cleavage of hydrogen from surface-bound SiHN(CH3)2, with SiN(CH3)2 and H both staying adsorbed, on NiSi2(111) terminated by silicon; harmonic transition-state theory on RPBE//rev-vdW-DF2; log10(k_1/s⁻¹), forward step, T = 200 °C 8.7; log10(k_1/s⁻¹), forward step, T = 300 °C 9.5; log10(k_1/s⁻¹), forward step, T = 400 °C 10.1; log10 k_b (s⁻¹ per site, unit coverages) at 300 °C 7.9
the gas-phase protolysis GeH4 + HCOOH → GeH3OCHO + H2; transition-state theory with Eckart tunneling on ωB97M-V//ωB97X-D3(BJ) (remark: this method missed its lab check on rates); decadic logarithm of the reaction rate constant in cm³ per molecule per second at 100 °C in the high-pressure limit -34.8; decadic logarithm of the reaction rate constant in cm³ per molecule per second at 200 °C in the high-pressure limit -30.1; decadic logarithm of the reaction rate constant in cm³ per molecule per second at 300 °C in the high-pressure limit -27.1; decadic logarithm of the reaction rate constant in cm³ per molecule per second at 400 °C in the high-pressure limit -24.9